First-principles data

Calculations on MoVTe4 in P-6m2, hexagonal with WC yield a net magnetic moment μ of 0.15 Bohr magnetons per atom. With DFT (PBE), we obtain for an atomically thin sheet of ZrSSe (remark: doubtful) a valence band maximum below the vacuum level of 5.83 eV. With DFT (PBE), we obtain for MgCdZn2O4 in Pm, monoclinic ((100) in-plane biaxial strain of +1%) a longest Zn bond length in the first coordination shell of 2.029 Å and a strain along the (100) plane normal of -1.566 %. Calculations on SnF2Br2 in Cmmm with PET-OMAD-S+D3(BJ) (machine-learned potential) yield a lowest Γ-point phonon frequency excluding acoustic modes (imaginary reported as negative) of 51.95 cm⁻¹. Calculations on CdHgTe2 in P-4m2, tetragonal with PBE+SOC yield a calculated band gap Eg of 0.00 eV. With DFT (PBEsol), we obtain for BaPbH6 in R-3m (at 16 GPa) an average volume per atom of 10.0 Å^3/atom. With optB88-vdW, we obtain for HfZrN2 in P-6m2, hexagonal a ΔEf of -2.05 eV atom⁻¹. With SevenNet-l3i5 (machine-learned potential), we obtain for CaTaO3 in Pm-3m (-1.5% uniaxial strain along [110]) an average volume per atom of 13.0 Å^3/atom. With DFT (PBEsol), we obtain for Hf3ZrN4 in C2/m (+2% uniaxial strain along [001], other dimensions held) a nearest-neighbor distance averaged over all atoms of 2.249 Å, a shortest Hf–neighbor distance in the first coordination shell of 2.232 Å and a longest Hf bond length in the first coordination shell of 2.274 Å. With DFT (LDA), we obtain for WMoSi2C4 in P3m1, trigonal ((0001) in-plane biaxial strain of -1%) a density of states within about 0.2 eV of the Fermi energy of 0.405 states/eV per atom. With PBE+U, we obtain for SrSb2Cr2O8 in R-3, rhombohedral a net magnetic moment μ of 0.46 Bohr magnetons per atom. With GW (G0W0@PBE), we obtain for InAlP2 in P-4m2 a calculated band gap Eg of 2.22 eV. When Al0.5In0.5P (alloy, F-43m) is measured, the smallest direct gap is 2.61 eV (film, 6e+17 carriers per cm³, p-type cladding layer in laser structure, photoreflectance).